| formula | space group | method | L* | a* value | CIELAB yellow-blue coordinate b* | CIE 1976 a,b chroma |
|---|---|---|---|---|---|---|
| ordered SrCu$_2$In$_{0.5}$Ga$_{1.5}$ | P-4m2 | r²SCAN | 87 | 0.00 | 7 | 7 |
| Heusler ScNi$_2$Ga | - | r²SCAN | 76 | -5 | 10 | 11 |
| Cr-Ag-Au compound CrAgAu$_6$ | P4/mmm | r²SCAN | 84 | 6 | 11 | 12 |
| Cu-Zn compound CuZn$_7$ | P-6m2 | r²SCAN | 88 | 0.00 | -4 | 4 |